According to optB88-vdW//r2SCAN+rVV10, the reaction PhPO3H2 → C6H6O3P* + H* (by O-H scission, opening one of the surface's Si-O bonds; PhPO3H2 = phenylphosphonic acid) on non-crystalline SiO2 with 4.1 surface OH groups per square nanometer (surface cell area 1.45 nm²) (remark: not checked against measurements; one patch of a glass that a learned potential made; the slab has a lower form) has a reaction energy from the separated reactants to the adsorbed products, with the surface annealed of -1.36 eV.
According to detailed balance with unit sticking on RPBE//rev-vdW-DF2, CH2CO on W(110) (remark: the same calculation in rev-vdW-DF2 missed its lab check on binding energies) has a log10(kd/s⁻¹) for desorption at 200 °C of -2.8, a log10(kd/s⁻¹) for desorption at 300 °C of 0.8 and a log10(kd/s⁻¹) for desorption at 400 °C of 3.3.
At the ωB97M-V//ωB97X-D3(BJ) level, the gas-phase dissociative electron attachment e⁻ + HfEt(NMe2)3 → HfEt(NMe2)2⁻ + NMe2 (remark: not checked against measurements) shows a thermodynamic threshold energy at 0 K of 4.10 eV.
At the HSE06 on r2SCAN geometries level, a Zn atom (neighbours O at 1.87, 1.89 and 1.91 Å; nearest metal Ga at 2.98 Å; 2.7 Å from the defect) at an O vacancy (charge +2; the missing O was bonded to 1 In, 2 Ga and 1 Zn; nearest metals Ga at 2.2 Å, Ga at 2.2 Å, In at 2.3 Å, Zn at 2.7 Å and In at 3.3 Å) in amorphous InGaZnO4 (remark: such values missed their lab check; a learned potential made the glass) shows a ⁶⁷Zn quadrupolar coupling constant C_Q of 52.8 MHz and an EFG asymmetry parameter η of 0.27.
At the DFT (LDA) level, layered hexagonal (held flat) Al0.75Sc0.25N with Hf on 12.5% of the cation sites and compensating vacancies on 4.17% of the cation sites (stress-free, one quasi-random Al28Sc12Hf6N48 cell) (remark: not checked against measurements) shows an energy above the wurtzite phase of 29.1 meV per formula unit.
At the ωB97M-V/SMD//B3LYP-D4 with 12 explicit outer waters level, the aqueous [In(C6H4NO2)(H2O)4]²⁺ ion (octahedral, singlet, ligand bound by 1 carboxyl O and 1 ring N; ligand, in any protonation state: picolinate) shows a net IAO charge on the outer-sphere waters of 0.71 e.
At the ωB97M-V/SMD//B3LYP-D4 level, the intermediate in the aqueous cleavage of the Si-C bond of Si(OSiH3)3-CH3 (a cluster model of a low-k organosilicate) by HF with H3O⁺ (3 further explicit waters, etchant at 1 mol/L, its parts already together, associative path; at this point: adduct) shows a WBI of the Si–C bond to the leaving group of 0.80, an IAO atomic charge at the Si centre of 1.79 e, an IAO charge on the leaving C of -0.91 e and a new-bond Si–F Wiberg index of 0.34.
At the rev-vdW-DF2//r2SCAN+rVV10 level, the reaction F* + H* → HF(g) (recombinative desorption) at an atom of a step's edge and the lower terrace's nearest (Si-F and C-H) on otherwise H-terminated 4H-SiC(000-1) with bilayer steps (2.62 nm² supercell) (remark: not checked against measurements; a state with two lone dangling bonds may have a lower, spin-polarized form) shows a reaction energy including product desorption of 4.88 eV, a reaction energy to the adsorbed products, before desorption of 4.53 eV and an E_des of the gaseous product of 0.35 eV.
According to RPBE on rescaled r2SCAN geometries, hydrogen trapped by the vanadium vacancy in divanadium nitride (V2N) in P-31m, no. 162 (H with 5 V and 2 N neighbors, including V vacancy formation, chemical potentials from gaseous H2 for H and the pure element for V) (remark: not checked against measurements) has an E_sol (no ZPE) of 2.39 eV and a solution energy with zero-point vibrational energy (ZPVE) evaluated at the r2SCAN level of 2.44 eV.
At the r2SCAN+rVV10 level, SiMe3(NMe2) adsorbed on fluorinated α-Al2O3(0001), with 15.3 bridging F per nm² (molecularly adsorbed at 0.73 per nm²) (remark: not checked against measurements) shows an adsorption energy (negative if bound) of -0.49 eV.
At the detailed balance with unit sticking on r2SCAN+rVV10//rev-vdW-DF2 level, Br* on Si-terminated HfSi(210) (lattice constants b < c < a) (remark: the same calculation in rev-vdW-DF2 missed its lab check on binding energies) shows a log10(kd/s⁻¹) for desorption at 200 °C of -24.0, a log10(kd/s⁻¹) for desorption at 300 °C of -17.4 and a log10(kd/s⁻¹) for desorption at 400 °C of -12.8.
At the LDA on r2SCAN+rVV10 geometries level, a T-phase (P42/nmc) Hf0.5Zr0.5O2 (110) film with 4 layers of metal ions and vacuum on both sides (cations ordered in alternating Hf and Zr planes, 2 H2O added to each face of the 26 Å² surface cell, Miller indices for a 3.6 × 3.6 × 5.2 Å cell) (remark: not checked against measurements) shows an E − E_ref (ref.: bulk monoclinic P21/c with isolated H2O at 0 K) of -181.0 meV per cation and a bulk energy of the parent phase with respect to monoclinic P21/c bulk of 84.7 meV per cation.
At the ωB97X-D3(BJ) level, gaseous SbOCl2⁻ (singlet, anion of: dichlorooxoantimony) shows a net Hirshfeld charge on the Sb atom of 0.30 e, a net Hirshfeld charge on the O atom of -0.57 e and a charge on each chlorine atom by Hirshfeld partitioning of -0.37 e.
At the transition-state theory on r2SCAN+rVV10 level, the reaction O-H* + Hf(MeCp)2Me2 → O-Hf(MeCp)Me2* + MeCpH (Hf(MeCp)2Me2 = dimethylbis(methylcyclopentadienyl)hafnium) at a full inhibitor layer of bis(dimethylamino)dimethylsilane (bound by SiMe2(NMe2)2 + H* → SiC4H12N* + C2H7N; 1.7 per nm²) on non-crystalline HfO2 with 6.7 surface OH groups per square nanometer (1.19 nm² supercell, gas pressure 10 Pa) (remark: not checked against measurements; a higher saddle may lie on the way; a surface atom is drawn up, over an unknown barrier; an unconfirmed saddle; crowded by its periodic images; one patch of a glass that a learned potential made; with estimated vibrations) shows a log10 of the prefactor of the reaction from the adsorbed state in s⁻¹ at 250 °C of 11.9 and a log10(k/s⁻¹) from the adsorbed state at 250 °C of -19.3.
At the B3LYP-D4/C-PCM level, the first transition state in the aqueous cleavage of the Si-O bond of Si(OH)3-OCH3 (a cluster model of deposited SiO2) by acid hydrolysis with H3O⁺ (3 further explicit waters, etchant at 1 mol/L, associative path; at this point: Si-O forms and H transfer) shows a distance between the central Si and the leaving O of 1.755 Å, an unsigned wavenumber of the imaginary mode of 435 1/cm, an interatomic distance r(Si-O) for the developing bond of 2.083 Å and an angle between the incoming and leaving groups at the reaction center of 177 degrees.
According to RPBE on r2SCAN geometries, vacancy-assisted hafnium migration in metallic rhodium (Rh) in Fm-3m, no. 225 (substitutional on the Rh site, paired with V_Rh) (remark: not checked against measurements) has a 3D migration barrier of 1.66 eV, a highest transition-state energy among the impurity hops, referenced to the ground-state impurity–vacancy complex of 1.00 eV and a solute–vacancy binding energy (positive = attractive) of 0.13 eV.
At the PBE0-D3(BJ)/SMD//B3LYP-D4 with no outer waters level, the aqueous equilibrium [Ce(H2O)8]³⁺ + HPO4²⁻ ⇌ [Ce(HPO4)(H2O)8]⁺ (ligand, in any protonation state: phosphate) (remark: the same calculation in ωB97M-V/SMD missed its lab check; the method's mean absolute error on like measurements is 8.8 log units) shows a binding constant expressed as log10 K at 25 °C of 14.1.
According to PBE0-D3(BJ)/SMD//B3LYP-D4 with 12 explicit outer waters, the aqueous equilibrium [Zn(NH3)3(H2O)3]²⁺ ⇌ [Zn(NH3)3(OH)]⁺ + 2 H2O + H⁺ (remark: the same calculation in ωB97M-V/SMD missed its lab check; the method's mean absolute error on like measurements is 2.2 log units) has a pKa (25 °C) of 4.2.
According to DFT-r2SCAN, Si-site Sb at the coincidence heterointerface of CoSi2(111) (Si termination) with TaN(0001) (WC prototype, N termination) (one solute atom per 0.86 nm², with TaN strained -2.2% and -2.2% to fit a 7:12 surface-cell match at 10.9° rotation) (remark: not checked against measurements; an idealized interface, with no sites tried inside the TaN; a lower structure may exist; the clean interface may be only metastable; the conductor would break within itself first; the fracture surfaces are metastable) has a segregation energy at the TaN fracture surface relative to substitutional solute in bulk CoSi2 (negative if favourable) of -1.28 eV.
At the detailed balance with unit sticking on optB88-vdW//rev-vdW-DF2 level, Co(tmeda)Cl2 adsorbed on Si-terminated CoSi2(111) (tmeda: tetramethylethylenediamine) (remark: the same calculation in rev-vdW-DF2 missed its lab check on binding energies; some starts fell apart, so it may be short-lived) shows a log10(kd/s⁻¹) for desorption at 200 °C of -2.9, a log10(kd/s⁻¹) for desorption at 300 °C of 0.6 and a log10(kd/s⁻¹) for desorption at 400 °C of 3.1.
At the RPBE//rev-vdW-DF2 level, Cl adlayer on the Al-terminated RuAl(100) surface (supercell area of 1.07 nm²) (remark: not checked against measurements) shows an average formation energy per adsorbate with respect to Cl2 gas, 11.2 adsorbates/nm² of -1.53 eV.
According to rev-vdW-DF2, tantalum dihydride (TaH2) in Fm-3m, no. 225 (remark: not checked against measurements) has a ΔEf of -0.10 eV/atom.
At the DFT-r2SCAN level, hydrogen interstitial (H_i) in amorphous In-Zn oxide with In:Zn = 1:5 (S2 (150-atom structural model)) (remark: a learned potential made the glass; the activation energy is too high, to judge by measurements) shows a macroscopic migration barrier, highest saddle on the easiest long-range path minus deepest-site energy, q = +1 of 1.25 eV.
According to ωB97M-V//ωB97X-D3(BJ), gaseous SiH(OSiMe3) (name: hydrido(trimethylsiloxo)silicon) (remark: not checked against measurements) has an adiabatic electron affinity of 0.43 eV.